Task: estimate the DFT-r2SCAN result for the Pt-Pd-In compound Pt$_{2}$PdIn (I-4m2).
Answer: E$_{form}$ -0.41 eV per atom

Task: estimate the DFT-r2SCAN result for MgAg4Zn5 (P4/mmm).
Answer: E$_{form}$ -0.04 eV per atom

Task: estimate the r2SCAN+U result for Fe$_{10}$O$_{11}$F$_{9}$ (P1).
Answer: E$_{form}$ -2.01 eV per atom

Q: What does DFT-r2SCAN give for the Ba-Pt-Al compound BaPt$_{4}$Al$_{4}$ (I4/m)?
A: The E$_{form}$ is -1.03 eV per atom.

Q: What does DFT-r2SCAN give for the Sc-Ni-Au compound Sc$_{5}$Ni$_{2}$Au (I4/mcm)?
A: The E$_{form}$ is -0.49 eV per atom.

Task: estimate the DFT-r2SCAN result for YFeGa (C2/m).
Answer: E$_{form}$ -0.27 eV per atom

Task: estimate the DFT-r2SCAN result for the V-Fe-Ir compound V$_{4}$Fe$_{4}$Ir$_{5}$ (I4/m).
Answer: E$_{form}$ -0.31 eV per atom

Q: What does DFT-r2SCAN give for the Ba-Pd-Sn compound Ba$_{3}$Pd$_{2}$Sn$_{4}$ (C2/m)?
A: The E$_{form}$ is -0.75 eV per atom.

Q: What does DFT-r2SCAN give for Nb2Ir2InBi (I-42d)?
A: The E$_{form}$ is -0.40 eV per atom.

Q: What does DFT-r2SCAN give for the Ca-Rh-Ag compound Ca$_{6}$Rh$_{2}$Ag (Immm)?
A: The E$_{form}$ is -0.30 eV per atom.

Q: What does r2SCAN+rVV10 give for C$_{14}$H$_{12}$BrNO (P2$_{1}$)?
A: The E$_{form}$ is -0.08 eV per atom.

Task: estimate the DFT-r2SCAN result for lithium strontium ytterbium phosphide (Li$_{4}$SrYb$_{2}$P$_{4}$) (Immm).
Answer: E$_{form}$ -1.10 eV per atom

Task: estimate the DFT-r2SCAN result for the Mo-Fe compound MoFe (R-3m).
Answer: E$_{form}$ 0.14 eV per atom

Q: What does r2SCAN+rVV10 give for RbCuAsSe$_{3}$ (P2$_{1}$/m)?
A: The E$_{form}$ is -0.48 eV per atom.

Task: estimate the DFT-r2SCAN result for the Sc-Ag compound ScAg$_{8}$ (I4/mmm).
Answer: E$_{form}$ -0.05 eV per atom

Q: What does r2SCAN+rVV10 give for Hg(ClO$_{3}$)(OH) (Pbcm)?
A: The E$_{form}$ is -0.38 eV per atom.

Q: What does DFT-r2SCAN give for ZnGe2P (Pmm2)?
A: The E$_{form}$ is -0.07 eV per atom.

Q: What does DFT-r2SCAN give for ScZrZn2 (Cmcm)?
A: The E$_{form}$ is -0.35 eV per atom.

Task: estimate the r2SCAN+rVV10 result for titanium tantalum telluride (TiTaTe$_{4}$) (C2/m).
Answer: E$_{form}$ -0.61 eV per atom

Q: What does DFT-r2SCAN give for niobium molybdenum sulfide (Nb$_{4}$MoS$_{8}$) (P6$_{3}$/mmc)?
A: The E$_{form}$ is -1.25 eV per atom.

Task: estimate the DFT-r2SCAN result for the W-Ni-Pt compound W$_{2}$Ni$_{5}$Pt$_{5}$ (C2/m).
Answer: E$_{form}$ -0.15 eV per atom

Task: estimate the r2SCAN+U+rVV10 result for potassium nickel bromide (KNiBr$_{3}$) (Pnma).
Answer: E$_{form}$ -1.19 eV per atom

Task: estimate the r2SCAN+rVV10 result for potassium thallium yttrium bromide (KTl$_{2}$YBr$_{6}$) (R3).
Answer: E$_{form}$ -1.62 eV per atom

Task: estimate the r2SCAN+rVV10 result for strontium calcium plutonium selenide (SrCa$_{2}$PuSe$_{4}$) (P2/m).
Answer: E$_{form}$ -2.20 eV per atom